First-principles data

PBE0-D3(BJ)//ωB97X-D3(BJ) gives the homogeneous gas reaction in which CuCl oxidatively adds CH3CH2I to afford Cu(C2H5)ClI (remark: the same calculation in ωB97M-V missed its lab check on activation energies; a lower saddle may exist; backside and radical paths weren't searched) an activation enthalpy ΔH‡ at 298 K for the triplet pathway from isolated reactants of 152.9 kJ mol⁻¹.
PBE0-D3(BJ) on r2SCAN+rVV10 geometries predicts that one Ne atom in amorphous SiCN:H with a hydrogen content of 21 at.% (simulation cell Si46N32C26H28) (energetically preferred site in one glass model, centered 2.35 Å from the nearest atom of the unperturbed network, closest approach Ne–H at 2.38 Å) (remark: not checked against measurements; the glass is a bond-switching model) has a binding energy of the dissolved species in the host (free gas as zero, negative if bound) of -0.04 eV.